Simulation summary

DFT-PBEsol gives CoNiCu2 in I-4m2, no. 119 a formation energy of 0.12 eV per atom.
rev-vdW-DF2 predicts that ordered Lu2S2Te0.5Se0.5 in C2/m, no. 12 has a formation energy of -2.01 eV per atom.
MS-B86bl gives Ca4P2HI in R-3m, no. 166 a formation energy of -1.13 eV per atom.
DFT-r2SCAN gives Li2BiSbSe4 in P2/m, no. 10 a formation energy of -0.76 eV per atom.
DFT-PBEsol predicts that CaPbC4N4S4 in C2, no. 5 has a formation energy of -0.15 eV per atom.
DFT-r2SCAN predicts that NbIrRhPt in Pmmm, no. 47 has a formation energy of -0.64 eV per atom.
DFT-PBEsol predicts that RbZnBi in P-6m2, no. 187 has a formation energy of -0.25 eV per atom.
SevenNet-l3i5 (machine-learned potential) gives Cd2SeTe in Pmmn a formation energy of -0.37 eV per atom.
rev-vdW-DF2 predicts that La2Cu in Pnnm (remark: doubtful: it includes the strain energy of another functional's geometry) has a formation energy of 0.09 eV per atom.
DFT-HSE06 gives Cd3In2O6 in R3m, no. 160 a formation energy of -1.26 eV per atom.
DFT-r2SCAN gives ordered Ga0.4In0.6As0.6Sb0.4 in Imm2, no. 44 a formation energy of -0.30 eV per atom.
PET-MAD-S 1.6 (machine-learned potential) predicts that Zn6Se2TeS3 in P1, no. 1 has a formation energy of -0.87 eV per atom.